ordered W0.25Mo0.75N [P-6m2, no. 187], neutral interstitial H atom (H_i), supercell of 32 atoms | DFT (PBE) | electronic density of states near the Fermi level (within about 0.4 eV) 0.403 states/eV per atom
Zr6C2PN [R3, no. 146] | DFT (PBEsol) | electronic density of states near the Fermi level (within about 0.4 eV) 0.621 states/eV per atom